Computed values

PET-OMat-S (machine-learned potential) gives hexagonal Ti$_3$Pt$_3$GeSi$_2$ (#189) an elastic modulus C$_{44}$ of 82.42 GPa, a max. Γ phonon freq. (computed cell) of 404.1 1/cm, a ν (Hill average) of 0.338, a polycrystalline P-wave velocity of 5.009 km s⁻¹, a transverse acoustic velocity v$_T$ in polycrystalline form of 2.479 km s⁻¹ and a Θ$_D$ (elastic) of 332.7 K.
GGA-PBEsol predicts that tetragonal TaIrCo$_2$ (#123) has an electronic DOS in a window of about ±0.4 eV centered on the Fermi energy of 0.835 states/eV per atom.
optB86b-vdW gives the (001) tetragonal TiNbN$_2$ surface (#141) (8.6 Å thin film) an electronic DOS in a window of about ±0.2 eV centered on the Fermi energy of 0.488 states/eV per atom.
LDA predicts that the (100) surface of In2GaSb3 (I-4m2) (9.2 Å film) (remark: doubtful: it includes the strain energy of another functional's geometry) has a surface energy per unit area of 0.52 J/m2.
GGA-PBEsol predicts that the (001) diamond cubic Sn surface (6.5 Å slab, dangling bonds saturated with H) has an ionisation energy of 5.03 eV.
PW91 gives a S dopant on a N site in TiN (substituted fraction x = 1/16) an electronic DOS in a window of about ±0.4 eV centered on the Fermi energy of 0.425 states/eV per atom.
GGA-PBEsol gives Sn substituting for Al (next to 3 Al, 3 Cu, 3 Ni and 1 Pt) in PtNiCuAl3 (R3m) (1 in 12) an electronic DOS in a window of about ±0.4 eV centered on the Fermi energy of 0.494 states/eV per atom.
LDA gives the (100) surface of KLaTiO4 (P4/nmm) (7.6 Å film) an ionisation energy of 4.88 eV.